Calculated properties

Crystal & Symmetry & System & Theory & Mean-field Curie temperature by linear response [K] & Curie-Weiss temperature by linear response [K] & Magnon bandwidth by linear response [meV] \\
\hline
Heusler Co2MnGa & Fm-3m & transition: Curie & r2SCAN linear response & 595 & 479 & 434 \\
Mn-Ni compound MnNi$_{7}$ & Fm$\bar{3}$m & transition: Curie & r2SCAN linear response & 1140 & 1140 & 83 \\